Simulation summary

When TiZrMgO₅ (Amm2) is calculated with LDA, the directional harmonic mean hole mass ⟨1/mh*⟩⁻¹ is 2.879 mₑ.

When ZrLa₂BaO₆ (P2₁/c) is calculated with PBEsol (remark: doubtful), the directional harmonic mean hole mass ⟨1/mh*⟩⁻¹ is 3.017 mₑ.

When GaAgSiO₄ (I2₁2₁2₁) (P = 3 GPa) is calculated with PBEsol, the directional harmonic mean hole mass ⟨1/mh*⟩⁻¹ is 1.615 mₑ.

We ran r2SCAN on ordered Ba₀.₅Sr₀.₅HfO₃ (Imm2) (P = 20 GPa) and found that its directional harmonic mean hole mass ⟨1/mh*⟩⁻¹ is 0.777 mₑ.

When CdZnS2 (P3m1) (-2.4% biaxial strain in the (10-10) plane) is calculated with mBJ, the directional harmonic mean hole mass ⟨1/mh*⟩⁻¹ is 0.831 mₑ.

When ordered NaTa₀.₅Nb₀.₅O₃ (P4/m) is calculated with PBE (remark: doubtful), the directional harmonic mean hole mass ⟨1/mh*⟩⁻¹ is 1.651 mₑ.

We ran PBEsol on cadmium metastannate (R32) (remark: doubtful) and found that its directional harmonic mean hole mass ⟨1/mh*⟩⁻¹ is 1.637 mₑ.

We ran PBEsol on GeZrO₄ (P2₁/m) (uniaxial strain ε = -1% along [010]) and found that its directional harmonic mean hole mass ⟨1/mh*⟩⁻¹ is 2.474 mₑ.

When Ag5PS4Cl2 (Amm2) (+1% uniaxial strain along [001]) is calculated with PBEsol (remark: doubtful), the directional harmonic mean hole mass ⟨1/mh*⟩⁻¹ is 1.441 mₑ.

We ran vdW-DF on NbVLi₂O₆ (Fm-3m) (remark: doubtful) and found that its directional harmonic mean hole mass ⟨1/mh*⟩⁻¹ is 1.612 mₑ.

When Pb2ZrHfO6 (P4mm) is calculated with PBE, the directional harmonic mean hole mass ⟨1/mh*⟩⁻¹ is 0.626 mₑ.

When Ga2PAs (Cm) (-1% biaxial strain in the (100) plane) is calculated with PBEsol, the directional harmonic mean hole mass ⟨1/mh*⟩⁻¹ is 0.161 mₑ, the E_strain is 2.448 meV per atom and the ⟨σ∥⟩ (tension positive) is -1.719 GPa.

When Li2ScAlO4 (P-3m1) is calculated with LDA, the directional harmonic mean hole mass ⟨1/mh*⟩⁻¹ is 1.056 mₑ.

We ran r2SCAN on AsNbO4 (Cmmm) and found that its directional harmonic mean hole mass ⟨1/mh*⟩⁻¹ is 1.194 mₑ.

We ran PBE on HfZrTi2O8 (C222) (-2% biaxial strain in the (100) plane) (remark: doubtful) and found that its directional harmonic mean hole mass ⟨1/mh*⟩⁻¹ is 2.467 mₑ.

When MgZn4O5 (Cm) (-2% biaxial strain in the (100) plane) is calculated with AM05, the directional harmonic mean hole mass ⟨1/mh*⟩⁻¹ is 0.563 mₑ.

When ZrSiC₂ (P3m1) is calculated with r2SCAN, the directional harmonic mean hole mass ⟨1/mh*⟩⁻¹ is 1.183 mₑ.

When Mn₂YO₄ (C2/c) (+2% (001) biaxial strain, out-of-plane dimension fixed) is calculated with PBE (remark: not the ground state), the directional harmonic mean hole mass ⟨1/mh*⟩⁻¹ is 1.913 mₑ, the largest on-site spin moment is 4.417 μ_B, the E_strain is 9.522 meV per atom and the ⟨σ∥⟩ (tension positive) is 5.938 GPa.

When SnHfSi₂O₈ (I-4m2) is calculated with PBEsol, the directional harmonic mean hole mass ⟨1/mh*⟩⁻¹ is 2.275 mₑ.

When InScO3 (P63/mmc) is calculated with LDA (remark: doubtful), the directional harmonic mean hole mass ⟨1/mh*⟩⁻¹ is 0.678 mₑ.

We ran PBEsol on yttrium indate (R3c) and found that its directional harmonic mean hole mass ⟨1/mh*⟩⁻¹ is 2.042 mₑ, its Hill shear modulus is 56.95 GPa, its E_Hill is 151.6 GPa, its single-crystal elastic constant C11 is 259.2 GPa, its single-crystal elastic constant C12 is 145.0 GPa and its single-crystal elastic constant C13 is 102.0 GPa.

We ran PBEsol on Ti₂HfSiO₈ (Pm) (uniaxial strain ε = -1.5% along [010]) and found that its directional harmonic mean hole mass ⟨1/mh*⟩⁻¹ is 1.959 mₑ, its E_strain is 2.871 meV per atom and its uniaxial stress (+ tensile, − compressive) is -5.856 GPa.

When CaAsO₃ (Fm-3m) is calculated with SCAN (remark: doubtful), the directional harmonic mean hole mass ⟨1/mh*⟩⁻¹ is 0.522 mₑ.

When ordered ZnSn₀.₅Ge₀.₅O₃ (R3) is calculated with mBJ, the directional harmonic mean hole mass ⟨1/mh*⟩⁻¹ is 2.778 mₑ.

We ran PBEsol on alpha-trisilicon tetranitride ((11-20)-plane biaxial strain: -1.5%) (remark: doubtful) and found that its directional harmonic mean hole mass ⟨1/mh*⟩⁻¹ is 1.306 mₑ.

When Cu₂Na₂TeO₆ (C2/m) (uniaxial strain ε = +1.5% along [001]) is calculated with PBEsol (remark: doubtful), the directional harmonic mean hole mass ⟨1/mh*⟩⁻¹ is 5.101 mₑ.

We ran rev-vdW-DF2 on Sn3S2Se (C2/m) (remark: doubtful: the gap is so narrow that the bands may be inverted) and found that its directional harmonic mean hole mass ⟨1/mh*⟩⁻¹ is 0.108 mₑ.

When MgZnO2 (P-3m1) (-2.4% uniaxial strain along [11-20]) is calculated with LDA, the directional harmonic mean hole mass ⟨1/mh*⟩⁻¹ is 1.163 mₑ.

When AlLuLa₂O₆ (C2/m) (uniaxial strain ε = -1.2% along [010]) is calculated with PBEsol, the directional harmonic mean hole mass ⟨1/mh*⟩⁻¹ is 1.305 mₑ, the E_strain is 1.333 meV per atom and the uniaxial stress (+ tensile, − compressive) is -2.656 GPa.

When Cd2SnGeO6 (R3) is calculated with PBEsol, the directional harmonic mean hole mass ⟨1/mh*⟩⁻¹ is 1.998 mₑ.

When ordered PbHf₀.₅Ti₀.₅S₃ (Pmm2) (P = 4 GPa) is calculated with PBE, the directional harmonic mean hole mass ⟨1/mh*⟩⁻¹ is 0.642 mₑ.

When VLi₇O₆ (R3) is calculated with PBEsol, the directional harmonic mean hole mass ⟨1/mh*⟩⁻¹ is 1.074 mₑ.